{"formula": "BaMgAu4Ga2", "sg": "R-3m", "xc": "DFT-r2SCAN", "worst-axis ρ_0λ [×10⁻¹⁶ Ω m²]": 40.7}
{"formula": "LaRh2Pt", "sg": "R-3m", "xc": "DFT-r2SCAN", "worst-axis ρ_0λ [×10⁻¹⁶ Ω m²]": 23.5}
{"formula": "Ca4YPt5", "sg": "P4/mmm", "xc": "DFT-r2SCAN", "worst-axis ρ_0λ [×10⁻¹⁶ Ω m²]": 25.7}
{"formula": "ScSnTe3", "sg": "P2_1/m, monoclinic", "xc": "r²SCAN+rVV10", "worst-axis ρ_0λ [×10⁻¹⁶ Ω m²]": 83.8}
{"formula": "NbRh3Zr4", "sg": "P4/mmm, tetragonal", "xc": "DFT-r2SCAN", "worst-axis ρ_0λ [×10⁻¹⁶ Ω m²]": 31.3}
{"formula": "BaGa2PdPt", "sg": "P4/nmm, tetragonal", "xc": "DFT-r2SCAN", "worst-axis ρ_0λ [×10⁻¹⁶ Ω m²]": 46.4}
{"formula": "Ag2Ca3Pd", "sg": "Cmmm, orthorhombic", "xc": "DFT-r2SCAN", "worst-axis ρ_0λ [×10⁻¹⁶ Ω m²]": 13.3}
{"formula": "BiPtSe", "sg": "P3m1", "xc": "DFT-r2SCAN", "worst-axis ρ_0λ [×10⁻¹⁶ Ω m²]": 19.1}
{"formula": "Rh2IrSn4", "sg": "C2/m", "xc": "DFT-r2SCAN", "worst-axis ρ_0λ [×10⁻¹⁶ Ω m²]": 42.4}
{"formula": "Ca3Zn4Si2", "sg": "C2/m", "xc": "DFT-r2SCAN", "worst-axis ρ_0λ [×10⁻¹⁶ Ω m²]": 37.6}
{"formula": "Nd2Co3Ge5", "sg": "Ibam", "xc": "DFT-r2SCAN", "worst-axis ρ_0λ [×10⁻¹⁶ Ω m²]": 24.5, "spin polarization P of the electric current [%]": 22}
{"formula": "ScPd5Zn4", "sg": "P4/mmm", "xc": "DFT-r2SCAN", "worst-axis ρ_0λ [×10⁻¹⁶ Ω m²]": 26.1}
{"formula": "ordered ScSb0.75As0.25", "sg": "Cmmm, orthorhombic", "xc": "DFT-r2SCAN", "worst-axis ρ_0λ [×10⁻¹⁶ Ω m²]": 65.1}
{"formula": "BSeZr2", "sg": "R-3m, rhombohedral", "xc": "DFT-r2SCAN", "worst-axis ρ_0λ [×10⁻¹⁶ Ω m²]": 91.0}
{"formula": "Y8GeP3Te4", "sg": "R-3m", "xc": "r²SCAN+rVV10", "worst-axis ρ_0λ [×10⁻¹⁶ Ω m²]": 45.9}
{"formula": "NiSbZr", "sg": "P-6m2, hexagonal", "xc": "DFT-r2SCAN", "worst-axis ρ_0λ [×10⁻¹⁶ Ω m²]": 15.3}
{"formula": "In4MgSn3", "sg": "Immm, orthorhombic", "xc": "DFT-r2SCAN", "worst-axis ρ_0λ [×10⁻¹⁶ Ω m²]": 16.0}
{"formula": "MoRuV", "sg": "P4/nmm, tetragonal", "xc": "DFT-r2SCAN", "worst-axis ρ_0λ [×10⁻¹⁶ Ω m²]": 13.0}
{"formula": "Ba2Ga6PdRh", "sg": "R-3m, rhombohedral", "xc": "DFT-r2SCAN", "worst-axis ρ_0λ [×10⁻¹⁶ Ω m²]": 33.3}
{"formula": "CaIr3Si2", "sg": "Imma", "xc": "DFT-r2SCAN", "worst-axis ρ_0λ [×10⁻¹⁶ Ω m²]": 44.1}
{"formula": "Zr3NbRu2", "sg": "P4/mmm", "xc": "DFT-r2SCAN", "worst-axis ρ_0λ [×10⁻¹⁶ Ω m²]": 19.4}
{"formula": "As3C3Nb2Ti4", "sg": "C2/c, monoclinic", "xc": "DFT-r2SCAN", "worst-axis ρ_0λ [×10⁻¹⁶ Ω m²]": 32.3}
{"formula": "Pd5SnSi", "sg": "P4/mmm", "xc": "DFT-r2SCAN", "worst-axis ρ_0λ [×10⁻¹⁶ Ω m²]": 32.3}
{"formula": "HfIrTa", "sg": "Pmmn, orthorhombic", "xc": "DFT-r2SCAN", "worst-axis ρ_0λ [×10⁻¹⁶ Ω m²]": 25.1}
{"formula": "IrNi3Zn", "sg": "P2_1/c, monoclinic", "xc": "DFT-r2SCAN", "worst-axis ρ_0λ [×10⁻¹⁶ Ω m²]": 17.1, "spin polarization P of the electric current [%]": 30}
{"formula": "AuBaMg2", "sg": "Cmcm, orthorhombic", "xc": "DFT-r2SCAN", "worst-axis ρ_0λ [×10⁻¹⁶ Ω m²]": 34.9}
{"formula": "Ba4LuMn3O12", "sg": "R-3m, rhombohedral", "xc": "r²SCAN+U", "worst-axis ρ_0λ [×10⁻¹⁶ Ω m²]": 206, "spin polarization P of the electric current [%]": 97}
{"formula": "Al3Ni2Pt", "sg": "P-3m1, trigonal", "xc": "DFT-r2SCAN", "worst-axis ρ_0λ [×10⁻¹⁶ Ω m²]": 9.12}
{"formula": "La3Pd2RhSn3", "sg": "P-62m, hexagonal", "xc": "DFT-r2SCAN", "worst-axis ρ_0λ [×10⁻¹⁶ Ω m²]": 43.0}
{"formula": "FeGa", "sg": "R-3m, rhombohedral", "xc": "DFT-r2SCAN", "worst-axis ρ_0λ [×10⁻¹⁶ Ω m²]": 22.1, "spin polarization P of the electric current [%]": 73}
{"formula": "FLa2N", "sg": "R-3m, rhombohedral", "xc": "DFT-r2SCAN", "worst-axis ρ_0λ [×10⁻¹⁶ Ω m²]": 39.6}
{"formula": "Ge2LaNi5", "sg": "Immm, orthorhombic", "xc": "DFT-r2SCAN", "worst-axis ρ_0λ [×10⁻¹⁶ Ω m²]": 21.3}